First-principles data

Zn₂SSe [#156], -0.75% biaxial strain in the (0001) plane | LDA | lattice constant a: 3.810 Å | lattice constant c: 6.347 Å | density: 5.031 g/cm³ | mean distance to the nearest neighbour: 2.321 Å | shortest distance from S to its first shell of neighbours: 2.293 Å | longest distance from S to its first shell of neighbours: 2.318 Å
indium germanate (In₂Ge₂O₇) [#227], +3.6% biaxial strain in the (001) plane, other dimensions held | PBEsol | energy relative to the unstrained cell: 38.26 meV/atom | mean in-plane stress, positive in tension: 15.28 GPa